Computed values

clean TiN(100), surface Ti atom (bonded to 5 N, and to Sn of the adsorbate; 0.1 Å below the adsorbate-free surface's top heavy atom) beside reacted Sn(NMe2)4 (split into C6H18N3Sn (on Ti) and C2H6N (on Ti)), areal coverage of 0.86 per square nanometer | r²SCAN+rVV10 (remark: other products may be lower) | shortest Ti–N bond length: 2.05 Å | longest Ti–N bond: 2.17 Å | substrate–adsorbate bond distance d(Ti–Sn): 2.82 Å